Compound; System; Theory; Remark; Result
gaseous trimethylborane (BMe3); B atom (bonded to 3 C), isolated molecule; PBEsol ΔSCF on r²SCAN+rVV10 geometries; -; "core-level B 1s binding energy (from the vacuum level, calibrated to one measured line) 196.16 eV; core-level B 1s binding-energy shift (relative to B bonded to 3 Cl in gaseous BCl3) -3.82 eV"
unpassivated silicon (100) in the p(2×2) tilted-dimer structure; B atom (bonded to 3 C, and to Si of the surface) of intact adsorbed BMe3, adsorbate coverage of 0.85 per nm²; r²SCAN ΔSCF on r²SCAN+rVV10 geometries; "its lab check passed, but had no case like this; at best metastable, as a reacted form is lower"; core-level B 1s binding energy (from the vacuum level of the adsorbate-free surface, calibrated to one measured line) 192.05 eV